Computed values

GaHgSbTe [R3m], electron transport
functional: r²SCAN + spin-orbit coupling
remark: The undoped crystal's own electrons and holes change the coefficient by 10 μV/K or more up to 10¹⁸ per cm³ at 300 K, up to 10¹⁹ at 600 K and up to 10¹⁹ at 900 K, and the second set's often at heavier doping and lower temperature too. Those values hang on the gap, and on giving electrons and holes the same relaxation time. r2SCAN can close a real gap. HSE06 gives these bands a gap of 0.01 eV
thermoelectric power at 900 K and a carrier density of 1e+18 cm⁻³: -107 μV/K
thermoelectric power at 900 K and a carrier density of 1e+19 cm⁻³: -153 μV/K
thermoelectric power at 900 K and a carrier density of 1e+20 cm⁻³: -150 μV/K

WCu<sub>6</sub>SiS<sub>8</sub> [P6<sub>3</sub>mc], T/K = 600
functional: DFT-r2SCAN
single-grain lattice thermal conductivity κ<sub>l</sub> (a axis, 100 nm grain): 1.5 W/m·K
lattice thermal conductivity along the b axis within a single 100 nm grain: 1.5 W/m·K
c-axis lattice thermal conductivity of a single 100 nm grain: 1.4 W/m·K

delafossite CuRhO2 [R-3m]
functional: r²SCAN + spin-orbit coupling
remark: The undoped crystal's own electrons and holes change the coefficient by 10 μV/K or more up to 10¹⁹ per cm³ at 900 K, and the second set's often at heavier doping and lower temperature too. Those values, of which some even have their sign reversed, hang on the gap, and on giving electrons and holes the same relaxation time. r2SCAN usually makes a gap too narrow. HSE06 gives these bands a gap of 2.26 eV
undoped a-axis Seebeck coefficient at 600 K: -431 μV/K
undoped a-axis Seebeck coefficient at 900 K: -308 μV/K
Seebeck coefficient along c at zero doping and T = 600 K: -812 μV/K
Seebeck coefficient along c at zero doping and T = 900 K: -578 μV/K

SrO<sub>3</sub> [Aea2]
functional: DFT-r2SCAN
closest O–O contact distance: 1.45 Å
closest Sr–O contact distance: 2.51 Å

Cu<sub>3</sub>SbS<sub>3</sub> [P2<sub>1</sub>2<sub>1</sub>2<sub>1</sub>], free holes
functional: r²SCAN + spin-orbit coupling
remark: The undoped crystal's own electrons and holes change the coefficient by 10 μV/K or more up to 10¹⁸ per cm³ at 900 K, and the second set's often at heavier doping and lower temperature too. Those values hang on the gap, and on giving electrons and holes the same relaxation time. r2SCAN usually makes a gap too narrow. HSE06 gives these bands a gap of 1.93 eV
highest power factor normalised by the relaxation time at room temperature with a Seebeck coefficient of magnitude no less than 100 microvolts per K: 8.0 ×10¹⁰ W/(m K² s)

BeZn<sub>3</sub>Te<sub>4</sub> [I-42m]
functional: DFT-HSE06
optical dielectric constant: 7.23
index of refraction: 2.69
optical anisotropy Δn: 0.008
below-gap reflectance: 0.210
electronic polarizability: 34.2 Å³ per formula unit

In<sub>3</sub>Zr [I4/mmm]
functional: DFT-r2SCAN
rate of change of the top mode's frequency with pressure: 3.8 cm-1/GPa
−d ln ω<sub>max</sub>/d ln V: 1.77
minimum mode Grüneisen parameter for frequencies at or above 50 cm-1: 1.77
incompressibility: 85 GPa

Ta<sub>3</sub>AsP<sub>6</sub>O<sub>24</sub> [R3]
functional: DFT-r2SCAN
remark: signs depend on the cell's orientation
d<sub>33</sub> (SHG): 1.62 pm/V
d<sub>22</sub> (SHG): -0.93 pm/V
d<sub>31</sub> (SHG): -0.54 pm/V
d<sub>11</sub> (SHG): -0.15 pm/V

WSeS (tungsten sulfoselenide) [P-3m1], electron transport
functional: r²SCAN + spin-orbit coupling
remark: The undoped crystal's own electrons and holes change the coefficient by 10 μV/K or more up to 10¹⁸ per cm³ at 900 K, and the second set's often at heavier doping and lower temperature too. Those values hang on the gap, and on giving electrons and holes the same relaxation time. r2SCAN usually makes a gap too narrow. HSE06 gives these bands a gap of 1.33 eV
thermoelectric power at room temperature and a carrier density of 1e+18 cm⁻³: -573 μV/K
thermoelectric power at room temperature and a carrier density of 1e+19 cm⁻³: -376 μV/K
thermoelectric power at room temperature and a carrier density of 1e+20 cm⁻³: -189 μV/K
thermoelectric power at room temperature and a carrier density of 1e+21 cm⁻³: -63 μV/K

CaNi2F6 [P-31m]
functional: r²SCAN+U
√⟨u²⟩ per Cartesian component for Ca at 298 K: 0.087 Å
√⟨u²⟩ per Cartesian component for Ni at 298 K: 0.084 Å
√⟨u²⟩ per Cartesian component for F at 298 K: 0.108 Å

FeBa<sub>2</sub>Ge<sub>2</sub>O<sub>7</sub> [P-42<sub>1</sub>m]
functional: r²SCAN+U
√⟨u²⟩ per Cartesian component for Ba at 0 K: 0.039 Å
√⟨u²⟩ per Cartesian component for Fe at 0 K: 0.046 Å
√⟨u²⟩ per Cartesian component for Ge at 0 K: 0.038 Å
√⟨u²⟩ per Cartesian component for O at 0 K: 0.063 Å

Bi<sub>2</sub>Ba<sub>2</sub>O<sub>2</sub>S<sub>3</sub> [C2/m]
functional: r²SCAN+rVV10
specific isochoric heat capacity c<sub>v</sub> at T = 298 K: 0.251 J/(g K)

defect pyrochlore silver antimonate, O 1s core electrons
functional: DFT-HSE06
E<sub>B</sub> measured from E<sub>VBM</sub>: 527.32 eV

In<sub>3</sub>AgSb<sub>2</sub>Te<sub>2</sub> [P-4m2]
functional: HSE06 + spin-orbit coupling
undoped Seebeck coefficient at room temperature: -366 μV/K
undoped Seebeck coefficient at 600 K: -185 μV/K
undoped Seebeck coefficient at 900 K: -137 μV/K

Ni<sub>4</sub>TiZr<sub>2</sub>Sb<sub>4</sub> [I-42m], electron transport
functional: HSE06 + spin-orbit coupling
highest power factor normalised by the relaxation time at 600 K with a Seebeck coefficient of magnitude no less than 100 microvolts per K: 34 ×10¹⁰ W/(m K² s)

Sr<sub>2</sub>GeSe<sub>2</sub>S<sub>2</sub> [Ama2]
functional: r²SCAN and r²SCAN+rVV10
optical dielectric constant: 5.16
phonon contribution to the static permittivity: 5.43
index of refraction: 2.27
optical anisotropy Δn: 0.114
below-gap reflectance: 0.151
electronic polarizability: 25.9 Å³ per formula unit

VBiBaO<sub>5</sub> [P-1], free holes
functional: r²SCAN + spin-orbit coupling
thermoelectric power at 900 K and a carrier density of 1e+18 cm⁻³: 748 μV/K
thermoelectric power at 900 K and a carrier density of 1e+19 cm⁻³: 550 μV/K
thermoelectric power at 900 K and a carrier density of 1e+20 cm⁻³: 352 μV/K
thermoelectric power at 900 K and a carrier density of 1e+21 cm⁻³: 153 μV/K

GaTiF5 [C2/c]
functional: r²SCAN+U
remark: has imaginary modes
wavenumber of the most imaginary phonon mode: -49 cm⁻¹
maximum phonon frequency: 735 cm⁻¹
highest zone-centre LO frequency: 735 cm⁻¹

MgB<sub>2</sub>C<sub>2</sub> [Cmce]
functional: DFT-r2SCAN
average LO phonon energy: 69 meV

Sr<sub>2</sub>NI (strontium nitride iodide) [R-3m]
functional: r²SCAN+rVV10
specific isochoric heat capacity c<sub>v</sub> at T = 298 K: 0.296 J/(g K)

Ti<sub>2</sub>MnO<sub>5</sub> [Cmcm]
functional: r²SCAN+U
F<sub>vib</sub>(50 K): 69 meV/atom
F<sub>vib</sub>(100 K): 68 meV/atom
F<sub>vib</sub>(200 K): 60 meV/atom
F<sub>vib</sub>(298 K): 45 meV/atom
F<sub>vib</sub>(600 K): -36 meV/atom
F<sub>vib</sub>(1000 K): -199 meV/atom

KHgSb [P63/mmc], electrons
functional: HSE06 + spin-orbit coupling
thermoelectric power at room temperature and a carrier density of 1e+18 cm⁻³: -311 μV/K
thermoelectric power at room temperature and a carrier density of 1e+19 cm⁻³: -135 μV/K
thermoelectric power at room temperature and a carrier density of 1e+20 cm⁻³: -41 μV/K

ZnAgF<sub>5</sub> [P-1]
functional: DFT-r2SCAN
largest ω<sub>LO</sub> among the polar modes: 611 cm⁻¹

V<sub>2</sub>Bi<sub>5</sub>O<sub>12</sub> [C2]
functional: r²SCAN+U
remark: has imaginary modes; without LO-TO splitting
top zone-centre optical mode: 735 cm⁻¹

Sn<sub>5</sub>SrBa<sub>4</sub>O<sub>15</sub> [P4/mmm]
functional: r²SCAN + spin-orbit coupling
relaxation-time-normalized electrical conductivity of the undoped crystal parallel to the a axis at 900 K: 0.00050 ×10¹⁸ per Ω m s

CaCu2O4 [I41/a]
functional: DFT-r2SCAN
√⟨u²⟩ per Cartesian component for Ca at 298 K: 0.077 Å
√⟨u²⟩ per Cartesian component for Cu at 298 K: 0.065 Å
√⟨u²⟩ per Cartesian component for O at 298 K: 0.079 Å

HfGe<sub>2</sub>O<sub>6</sub> [C2/c], electron transport
functional: r²SCAN + spin-orbit coupling
thermoelectric power at 900 K and a carrier density of 1e+18 cm⁻³: -572 μV/K
thermoelectric power at 900 K and a carrier density of 1e+19 cm⁻³: -375 μV/K
thermoelectric power at 900 K and a carrier density of 1e+20 cm⁻³: -191 μV/K
thermoelectric power at 900 K and a carrier density of 1e+21 cm⁻³: -67 μV/K

Tl2SnCl6 [Fm-3m]
functional: r²SCAN+rVV10
remark: without LO-TO splitting
top zone-centre optical mode: 321 cm⁻¹

Ge<sub>2</sub>SeS<sub>3</sub> [Cm], electron transport
functional: r²SCAN + spin-orbit coupling
thermoelectric power at room temperature and a carrier density of 1e+18 cm⁻³: -428 μV/K
thermoelectric power at room temperature and a carrier density of 1e+19 cm⁻³: -236 μV/K
thermoelectric power at room temperature and a carrier density of 1e+20 cm⁻³: -82 μV/K
thermoelectric power at room temperature and a carrier density of 1e+21 cm⁻³: -32 μV/K

BiSr<sub>4</sub>O<sub>7</sub> [P2<sub>1</sub>]
functional: r²SCAN and HSE06
stiffness coefficient c<sub>44</sub>: 39.5 GPa
stiffness coefficient c<sub>55</sub>: 53.3 GPa
stiffness coefficient c<sub>66</sub>: 38.9 GPa
stiffness coefficient c<sub>15</sub>: -21.3 GPa
stiffness coefficient c<sub>25</sub>: -0.2 GPa
stiffness coefficient c<sub>35</sub>: -1.1 GPa

SmSeO<sub>3</sub>Cl [Pnma]
functional: DFT-HSE06
optical dielectric constant: 3.02
index of refraction: 1.74
optical anisotropy Δn: 0.096
below-gap reflectance: 0.073
electronic polarizability: 11.3 Å³ per formula unit

HoLiO<sub>2</sub> [P2<sub>1</sub>/c], T/K = 600
functional: DFT-r2SCAN
single-grain lattice thermal conductivity κ<sub>l</sub> (a axis, 100 nm grain): 2.7 W/m·K
lattice thermal conductivity along the b axis within a single 100 nm grain: 2.7 W/m·K
c-axis lattice thermal conductivity of a single 100 nm grain: 2.4 W/m·K